Computed values

We ran MACE-MPA-0+D3(BJ) (machine-learned potential) on Li2TeBr6 (R-3) and found that its Voigt–Reuss–Hill shear modulus is 10.33 GPa, its Hill-averaged Young's modulus is 26.04 GPa, its elastic stiffness coefficient c11 is 41.45 GPa, its elastic stiffness coefficient c12 is 11.06 GPa, its elastic stiffness coefficient c13 is 7.57 GPa and its elastic stiffness coefficient c33 is 30.35 GPa.

We ran MACE-MPA-0 (machine-learned potential) on Sn2Ge3SSe4 (R3m) and found that its Voigt–Reuss–Hill shear modulus is 13.02 GPa, its Hill-averaged Young's modulus is 33.71 GPa, its elastic stiffness coefficient c11 is 69.47 GPa, its elastic stiffness coefficient c12 is 22.95 GPa, its elastic stiffness coefficient c13 is 22.39 GPa and its elastic stiffness coefficient c33 is 21.91 GPa.